First-principles data

Compound; Space group; System; Theory; Computed E_g [eV]
In2ZrTiF10; Cm; -; HSE06; 2.47
RhInO₃ perovskite; -; (0 0 1) facet, t_film = 5.3 Å; r²SCAN; 0.49
Sr2Ag; I4/mcm; (101) surface, 15.8 Å film; r²SCAN; 0.00
ordered Hf₀.₇₅Ti₀.₂₅S₀.₇₅Se₁.₂₅; Pm; free-standing 2D crystal, 2 monolayers; r²SCAN+rVV10; 0.47